First-principles data

With r2SCAN+rVV10, we obtain for C10H9BrN4S [P-1] a mean Bader charge (C) of 0.22 e, a mean Bader charge (H) of 0.12 e, a mean Bader charge (N) of -0.82 e, a mean Bader charge (S) of -0.02 e and a mean Bader charge (Br) of -0.05 e.

Calculations on ScRhP [Pnma, No. 62] with r2SCAN meta-GGA yield a mean Bader charge (Sc) of 1.60 e, a mean Bader charge (Rh) of -0.64 e and a mean Bader charge (P) of -0.96 e.

With r2SCAN meta-GGA, we obtain for GaCr3S5 [P1, No. 1] a mean Bader charge (Ga) of 0.66 e, a mean Bader charge (Cr) of 1.39 e and a mean Bader charge (S) of -0.97 e.

With r2SCAN meta-GGA, we obtain for Ti8C4N [R-3m, No. 166] a mean Bader charge (Ti) of 1.29 e, a mean Bader charge (C) of -2.11 e and a mean Bader charge (N) of -1.90 e.

Calculations on Ti10C9 [C2/c, No. 15] with r2SCAN meta-GGA yield a mean Bader charge (Ti) of 1.69 e and a mean Bader charge (C) of -1.87 e.

With r2SCAN meta-GGA, we obtain for Sc6AgIn3 [P2_1/m, No. 11] a mean Bader charge (Sc) of 1.25 e, a mean Bader charge (Ag) of -2.19 e and a mean Bader charge (In) of -1.77 e.

With r2SCAN meta-GGA, we obtain for Mg11Au4In9 [Cmmm, No. 65] a mean Bader charge (Mg) of 1.54 e, a mean Bader charge (Au) of -1.98 e and a mean Bader charge (In) of -1.00 e.

Calculations on FeSeCl7 [P1, No. 1] with r2SCAN+U+rVV10 yield a mean Bader charge (Fe) of 1.61 e, a mean Bader charge (Se) of 1.35 e and a mean Bader charge (Cl) of -0.42 e.

Calculations on MoFe11C4 [P1, No. 1] with r2SCAN meta-GGA yield a mean Bader charge (Mo) of 0.77 e, a mean Bader charge (Fe) of 0.43 e and a mean Bader charge (C) of -1.37 e.

Calculations on Zn5SeS4 [I-4m2] with r2SCAN meta-GGA yield a mean Bader charge (Zn) of 0.94 e, a mean Bader charge (Se) of -0.84 e and a mean Bader charge (S) of -0.96 e.

With r2SCAN+rVV10, we obtain for C20H16Cl2N4O8Pt [P-1, No. 2] a mean Bader charge (N) of -1.26 e, a mean Bader charge (H) of 0.13 e, a mean Bader charge (Pt) of 0.85 e, a mean Bader charge (C) of 0.20 e, a mean Bader charge (O) of -1.06 e and a mean Bader charge (Cl) of 3.31 e.

With r2SCAN meta-GGA, we obtain for Sc2PtAl8 [P4/mmm] a mean Bader charge (Sc) of 1.29 e, a mean Bader charge (Pt) of -4.66 e and a mean Bader charge (Al) of 0.26 e.